compound  space group  system  functional  remark  result
ClF3 adsorbed on a free monolayer of MoS2, with one top S in 16 missing  -  coverage 0.72 per nm², intact  HSE06-D3//r²SCAN+rVV10  not checked against measurements; at best metastable, as a reacted form is lower in r2SCAN+rVV10  adsorption energy (negative if bound) -0.32 eV
gaseous EtPO3H2  -  name: ethylphosphonic acid  ωB97X-D3(BJ)  -  energy of zero-point vibrations 2.744 eV
a parallel bilayer of H-MoTe2 sliding from AbA BcB to AbA CaC stacking  -  at +4% biaxial strain, sites lettered from the bottom, anions in capitals  rev-vdW-DF2  not checked against measurements; sensitive to the choice of valence shells  interlayer E_bind 22.48 meV/Å^2; energy barrier for interlayer sliding 27.78 meV per unit cell; interlayer slip barrier per unit interface area 2.390 meV/Å^2; peak interlayer shear stress τ_max 574 MPa
Au-Sc-Al compound Au2ScAl  Fm-3m, No. 225  -  PBEsol + Boltzmann transport with electron-phonon scattering  the same calculation in r2SCAN missed its lab check on Hall coefficients for a constant mean free path; the phonons aren't converged  weak-field ordinary Hall coefficient at 295 K 0.750 ×10⁻¹⁰ m³/C; Hall mobility limited by electron-phonon scattering at T = 295 K 1.9 cm2/V·s
(111)-oriented CoSi2 with a bare surface ending in the atomic planes Si, Co, Si  -  surface Co atom (bonded to 7 Si, and to Si of the adsorbate; 0.4 Å below the adsorbate-free surface's top heavy atom) beside reacted SiH(NMe2)3 (split into C6H18N3Si (on Co and Si) and H (on Co)), surface coverage 0.91 nm⁻²  r²SCAN ΔSCF on r²SCAN+rVV10 geometries  its lab check passed, but had no case like this; its calibration, in a metal, may not carry over; other products may be lower  EB(Co 2p3/2) (EF = 0, calibrated to one experimental line) 778.88 eV
gaseous CH3C(CH)OH  -  -  ωB97M-V//ωB97X-D3(BJ)  not checked against measurements  adiabatic ionization energy (rearranged cation) 6.98 eV
BH2* on Cu(111)  -  -  r²SCAN+rVV10//rev-vdW-DF2  the same calculation in rev-vdW-DF2 missed its lab check  formation energy ΔEf with respect to gaseous BH3 and H2 -0.98 eV
gaseous AuI  -  -  ωB97M-V//PBE0-D3(BJ)  -  ground-state spin multiplicity (2S+1) 1